Calculated properties

* argyrodite Li₆PO₅Cl: DFT (PBEsol) E_f -2.25 eV/atom
* Mg₂Ca₂AsTe₂Cl (space group Imm2, No. 44): DFT (PBEsol) E_f -1.25 eV/atom
* BiAuS₂ (space group R-3m, No. 166): r2SCAN meta-GGA E_f -0.27 eV/atom
* Cu₂Rh₄Zr₃Hf₃ (space group I4/mmm, No. 139): DFT (PBEsol) E_f -0.58 eV/atom
* BaSrSi (space group P4₂/mmc, No. 131): HSE06 hybrid DFT (remark: doubtful: it includes the strain energy of another functional's geometry) E_f -0.35 eV/atom
* Si₂C₃ (space group I-4m2, No. 119): TM E_f 0.01 eV/atom
* AgCo₃Mo₂ (space group P-6m2, No. 187): DFT (PBEsol) E_f 0.25 eV/atom
* Sn₂Nb₃Hf (space group Amm2, No. 38): HSE06 hybrid DFT E_f -0.24 eV/atom
* PtHfSrBaO₆ (space group Cm, No. 8): MS0 E_f -2.65 eV/atom
* Ir3Ga2Al (space group P4/mmm): AM05 (remark: doubtful: it includes the strain energy of another functional's geometry) E_f -0.59 eV/atom
* ZnAu₂GeTe₄ (space group I-4, No. 82): HSE06 hybrid DFT E_f -0.21 eV/atom
* Au₄Nb (space group I4/m, No. 87): PET-OMat-S (machine-learned potential) E_f -0.05 eV/atom
* Zr2Au3 (space group P4/nmm): r2SCAN meta-GGA E_f -0.64 eV/atom
* GaSrSb (space group P3m1, No. 156): r2SCAN meta-GGA E_f -0.75 eV/atom
* NbHgI4 (space group C2/m): DFT-LDA (remark: doubtful: it relaxed to a cell whose proportions differ from the given one's by over 8%) E_f -0.79 eV/atom
* CuRbTe (space group P-6m2, No. 187): PET-OMat-S (machine-learned potential) E_f -0.57 eV/atom
* Al₅RhRu₄ (space group P4/m, No. 83): DFT-LDA (remark: doubtful: it includes the strain energy of another functional's geometry) E_f -0.74 eV/atom
* SnGeSi₂O₈ (space group Cmm2, No. 35): DFT (PBEsol) E_f -2.18 eV/atom
* TePBr (space group P3m1, No. 156): r2SCAN+D3(BJ) E_f -0.15 eV/atom
* Ti2Co3Al (space group R-3m): TPSS (remark: doubtful: it includes the strain energy of another functional's geometry) E_f -0.39 eV/atom
* SnAgAuPd (space group I-4m2, No. 119): optPBE-vdW E_f -0.18 eV/atom
* AlAuHf (space group P-6m2, No. 187): r2SCAN+rVV10 E_f -0.60 eV/atom
* InAl₃P₂Bi₂ (space group Amm2, No. 38): DFT (PBEsol) E_f -0.09 eV/atom
* Pb₂Mg₂SSe₃ (space group P3m1, No. 156): HSE06 hybrid DFT E_f -0.88 eV/atom
* ZrCuSe₂ (space group P-3m1, No. 164): DFT (PBEsol) E_f -0.88 eV/atom
* ZnSn₂O₂Cl₂ (space group C2/m, No. 12): rVV10 E_f -1.43 eV/atom
* CuAu-ordered GaInP₂: HSE06 hybrid DFT (remark: doubtful: it includes the strain energy of another functional's geometry) E_f -0.39 eV/atom
* Ti₂HfO (space group Cmmm, No. 65): DFT-LDA E_f -1.70 eV/atom
* As₄O₅ (space group P2₁/m, No. 11): rVV10 E_f -1.14 eV/atom
* SnCoSi (space group F-43m, No. 216): N12 E_f -0.28 eV/atom
* Cd₃BeS₄ (space group P-43m, No. 215): HSE06 hybrid DFT (remark: doubtful: it includes the strain energy of another functional's geometry) E_f -0.80 eV/atom
* Pb₄BeS₅ (space group Immm, No. 71): r2SCAN meta-GGA E_f -0.54 eV/atom